DFT results

Compound	Space group	System	Theory	Remark	Result
TaMoSe4	-	sheet	DFT (LDA)	-	ionization energy 5.64 eV
La4Ag2O	I4/mmm	-	DFT-r2SCAN	-	mean atomic volume 27.6 Å³/atom
Ca5Pd4Ag	P4/mmm	-	r²SCAN+SOC	-	density of states N(E) averaged over approximately EF ± 0.2 eV 0.315 states/eV per atom
Co4NiCu	P-6	Mn substituting for Cu, 1 in 6	vdW-DF2	doubtful: it includes the strain energy of another functional's geometry	energy of substitution -0.30 eV
Zr2Pd9Al	P4/mmm	tantalum at the zirconium position (TaZr), sublattice concentration 1/4	DFT-PBEsol	-	density of states N(E) averaged over approximately EF ± 0.4 eV 0.177 states/eV per atom
Sr2CeO4 (distrontium cerate)	Pbam	-	DFT-HSE06	-	theoretical band-gap energy 4.32 eV
K2TlPO4	Imm2	-	HISS	-	theoretical direct gap Eg,dir 5.609 eV
In3GaAlAs3Sb2	Cm	-	MACE-MPA-0+D3(BJ) (machine-learned potential)	-	mean atomic volume 28.4 Å³/atom
wurtz-stannite Ag2HgGeS4	Pmn21	-	MS0	doubtful: it includes the strain energy of another functional's geometry	heat of formation -0.22 eV/atom
α-lithium nitridovanadate	-	neutral missing vanadium atom (Va(V)), 48 atoms per supercell	DFT-r2SCAN	-	total magnetic moment per cell 5 μB; max. atomic spin moment ms 0.813 μB
Mg2CoH5	P4/nmm	neutral H vacancy (site 2 of 2), 32-atom cell	DFT-r2SCAN	-	average outward breathing displacement of the defect's nearest neighbours 0.045 Å; max. displacement of host atoms 0.120 Å
Zr3Au2In	P4/mmm	tungsten at the zirconium position (WZr) (next to 4 Au, 4 In and 4 Zr), sublattice concentration 1/12	r²SCAN+SOC	-	density of states N(E) averaged over approximately EF ± 0.4 eV 0.823 states/eV per atom